{"formula": "Li₃SbO₄", "sg": "P2/c", "xc": "DFT-HSE06", "calculated bandgap [eV]": 5.15}
{"formula": "MnFe₁₄Ge", "sg": "Cmmm", "xc": "r²SCAN+DMFT at 600 K with a fixed double counting", "resistivity change with the assumed scattering rate scaled by 0.1 [%]": 7, "paramagnetic PF (DMFT, 600 K) [μW/(cm K²)]": 0.0, "paramagnetic-state electron thermal conductivity at 600 K from dynamical mean-field theory [W/(m K)]": 15.4}